* fluorinated silica glass (SiOF) at 7 at.% F (simulated as Si36F8O68), reaction Si-F + HBr → Si-Br + HF of one molecule with one Si-F bond, at one 1.58 Å bond picked as typical, with the attacked Si bonded to F at 1.58, O at 1.60, O at 1.60 and O at 1.63 Å, and the leaving F to 1 Si, before the molecule comes: r²SCAN+rVV10 (remark: the glass is a bond-switching model) Bader charge of the attacked Si 3.27 e, Bader charge of the leaving F -0.84 e
* non-crystalline Na2Si2O5, reaction Si-O + H2O → Si-OH + H-O of one molecule with one Si-O bond, at one 1.58 Å bond picked as typical, with the attacked Si bonded to 4 O, and the leaving O to 1 Si and 3 Na at angles of 92°, 108° and 132° to the bond, before the molecule comes: r²SCAN+rVV10 (remark: a learned potential made the glass) Bader charge of the attacked Si 3.23 e, Bader charge of the leaving O -1.62 e
* hydrogenated amorphous silicon carbonitride (SiCN:H) with 39% H (modelled as Si36N22C28H54), reaction Si-N + NH3 → Si-NH2 + H-N of one molecule with one Si-N bond, at one 1.72 Å bond picked as typical, with the attacked Si bonded to 2 N and 2 C, and the leaving N to 3 Si at angles of 113° and 121° to the bond, at the transition state: r²SCAN+rVV10 (remark: the glass is a bond-switching model; the attacked bond doesn't fully break; a higher saddle may lie on the way) Bader charge of the attacked Si 2.94 e, Bader charge of the leaving N -2.15 e, Bader charge of the molecule's N -1.44 e, Bader charge of the transferred H 0.49 e
* amorphous MgSiO3, reaction Si-O + H2O → Si-OH + H-O of one molecule with one Si-O bond, at one 1.62 Å bond picked as typical, with the attacked Si bonded to 4 O, and the leaving O to 1 Si and 2 Mg at angles of 98° and 130° to the bond, at the transition state: r²SCAN+rVV10 (remark: a learned potential made the glass; other bonds change too; the attacked bond doesn't fully break) Bader charge of the attacked Si 3.23 e, Bader charge of the leaving O -1.46 e, Bader charge of the molecule's O -1.48 e, Bader charge of the transferred H 0.62 e